Calculated properties

At the RPBE//r²SCAN+rVV10 level, the reaction O-H* + InMe3 → O-InMe2* + CH4 (first ligand exchange) on α-quartz SiO2(0001) with 9.7 geminal silanols per nm² (1.44 nm² cell) (remark: not checked against measurements) shows an E_ads before reaction (negative = bound) of 0.35 eV, an E(separated products) − E(separated reactants) of -1.15 eV, a reaction energy from separated reactants to adsorbed products, before desorption of -1.04 eV and a desorption energy of the gaseous product of -0.10 eV.
According to r²SCAN+rVV10, Ge(100)-(2×1), with one H on each dimer atom, after adsorbing 3.1 O per nm² (1.28 nm² cell) (remark: a rebuilt layer, which a real surface needn't reach) has a n_bb,broken per simulation cell of 1.
According to harmonic transition-state theory on optB88-vdW//rev-vdW-DF2, the reaction Al(acac)I* → AlI* + acac* on Al/Cu-terminated θ-CuAl2(101) (acac: acetylacetonate) (remark: the same calculation in rev-vdW-DF2 missed its lab check on barriers) has a log10 k_fwd (s⁻¹) at 200 °C of 1.2, a log10 k_fwd (s⁻¹) at 300 °C of 3.6, a log10 k_fwd (s⁻¹) at 400 °C of 5.3 and a log10 of the reverse reaction rate per site in s⁻¹ at unit coverages and 300 °C of 8.6.
At the r²SCAN with HSE06 band edges level, Mg replacing Si (Mg_Si) in ZrSiO4 [I4_1/amd] (with the pure elements as reservoirs) (remark: not converged with the cell's size; not checked against measurements) shows an E_form (E_F at midgap) of 3.76 eV and a stable charge state q at midgap E_F of -2 e.
At the ωB97M-V/SMD//B3LYP-D4 level, the second intermediate in the aqueous cleavage of the Ge-N bond of GeF3-NH2 (a cluster model of the oxidised surface of a nitride of Ge) by HF (3 further explicit waters, etchant at 1 mol/L, associative path; at this point: adduct) shows a Wiberg bond order (WBO) of the germanium–nitrogen bond to the leaving group of 0.61, a charge of the central Ge in Knizia's intrinsic atomic orbital scheme of 1.93 e and a q_IAO(leaving N) of -0.77 e.
At the r²SCAN ΔSCF on r²SCAN+rVV10 geometries level, a C atom (in C6H14N; bonded to H, N and 2 C; C-N 1.50 Å, C-C 1.53 Å) of the adsorbed product of the step SiH3(NiPr2) → SiH3* + NiPr2* on Mo(110)-(2×1) with 0.5 ML of O in threefold hollow sites (coverage 0.89 per nm²) (remark: its lab check passed, but had no case like this; the product may have lower forms) shows a C 1s binding energy (referenced to the Fermi level, calibrated to one measured line) of 285.08 eV.
According to DD-r²SCAN + one-dimensional multiphonon theory with HSE06 coupling, a vacancy–Si defect pair (V_O–Si_Hf) in m-HfO2 (on the O site with 3 Hf neighbours at a mean 2.08 Å, net spin 1 μB at charge +1 and 0 μB at charge 0, in a metastable form at charge 0) (remark: one charge is never the lowest (negative U); near or past the s-wave limit, so it only shows fast capture; such values missed their lab check badly, and real capture can be far faster) has an electron capture cross-section σ_n at 300 K via direct multiphonon emission, defect charge q = +1 before capture of 2.7e-13 cm².
According to ωB97M-V//ωB97X-D3(BJ), the precursor complex in the gas-phase ligand metathesis of Ta(CH3)3Cl2 with GeH4 giving TaH(CH3)3Cl and GeH3Cl (singlet) (remark: not checked against measurements) has a relative enthalpy at 298 K (vs. separated reactants) of -6.4 kJ mol⁻¹.
According to r²SCAN-D4//ωB97X-D3(BJ), the reactant complex of the gas-phase protolysis HfI4 + PH3 → Hf(PH2)I3 + HI (singlet) (remark: not checked against measurements) has a relative enthalpy at 298 K (vs. separated reactants) of -42.9 kJ mol⁻¹.
According to r²SCAN with half a core hole, an O atom (neighbours In at 2.13 Å (which has 6 O), In at 2.27 Å (6 O), In at 2.28 Å (6 O), In at 2.35 Å (6 O)) in amorphous In-Ga-Zn oxide (In:Ga:Zn = 4:1:1) (defect-free, quenched sample 5, 1 eV broadening, energy scale calibrated to ZnO's measured peak) (remark: not checked against measurements; a learned potential made the glass) has an O K-edge σ_abs at peak 1 of 2 of 1.34 Mb and an O K-edge XANES peak height (absolute cross section, 2nd of 2 peaks) of 0.85 Mb.
According to HSE06 hybrid DFT, Y substituting for Al near the a-Al2O3/a-InGa3Zn2O8 interface (0.2 Å into the amorphous InGa3Zn2O8 from interface 1, at a site bonded to 5 O, Fermi level at the VBM of amorphous InGa3Zn2O8, against hcp Y and fcc Al) (remark: one site in one model; a hybrid's energy for a metal is a doubtful reference; not checked against measurements) has a formation energy (q = 0) of 0.22 eV.
According to DFT-LDA, wurtzite ZnO with Na on 8.33% of the cation sites and Al on 8.33% of the cation sites (stress-free, one quasi-random Zn40Na4Al4O48 cell, uniform polarization reversal through the layered hexagonal structure) (remark: the same calculation in r2SCAN+rVV10 missed its lab check; real films switch at far lower fields) has an intrinsic switching field from the maximum slope of the energy path, forward of 15.7 MV/cm and an ideal coercive field from the steepest point of the switching energy profile, backward of 16.0 MV/cm.